crystal  symmetry  case  functional  remark  result
Pd<sub>25</sub>Ge<sub>9</sub>  P-3, no. 147  silicon-on-germanium substitution (8-fold site), 1 in 9  DFT (LDA)  doubtful: it includes the strain energy of another functional's geometry  substitution energy -0.74 eV
Y<sub>2</sub>HfO<sub>5</sub>(0 0 1) surface  Cmcm, no. 63  10.8 Å film  DFT-r2SCAN  -  electron affinity 1.04 eV